Computed values

Compound & Case & Method & Remark & Infrared intensity (per cell, field normal to the surface) [km/mol] \\
\hline
(2×2)-O/Ru(0001), 0.25 ML in hcp hollow sites & band of the C-H stretch of CH3 bonded to N (the higher in wavenumber of 2 such; one mode per cell) at the reacting site after the step SiMe3(NMe2) → SiMe3* + NMe2*, in-plane cell area of 1.0 nm² & r2SCAN+rVV10 & not checked against measurements; the product may have lower forms & 15 \\
(101) surface of α-cristobalite SiO$_{2}$ with 4.9 Q³ silanols/nm² & band of the O-H stretch of hydrogen-bonded OH bonded to Si (the higher in wavenumber of 2 such; one mode per cell) at the reacting site before the step O-Mo(NMe2)3* → O-MoH(NMe2)2* + MeN=CH2 (earlier: Mo(NMe2)4 binds at O-H and loses NMe2 as HNMe2), in-plane cell area of 1.6 nm² & PBEsol & not checked against measurements & 15 \\
hydroxylated m-HfO$_{2}$(001) with 7.6 bridging OH/nm² & band of the O-H stretch of weakly hydrogen-bonded OH bonded to two Hf (the lower in wavenumber of 2 such; one mode per cell) at the reacting site after the step O-H* + (O)2HfCl2* → (O)3HfCl* + HCl (earlier: HfCl4 binds at O-H and loses Cl as HCl, then the grafted group loses Cl as HCl to another O-H; one surface proton had also moved), in-plane cell area of 1.1 nm² & PBEsol & not checked against measurements; the product may have lower forms & 4.6 \\
clean Ge(001)-2×1 & band of the umbrella of GeH3 bonded to Ge (one mode per cell) at the reacting site after the step GeH4(g) → GeH3* + H* (at the two atoms of one dimer (bare Ge and bare Ge)), 2.6 nm² cell & r2SCAN+rVV10 & not checked against measurements; the product may have lower forms & 110 \\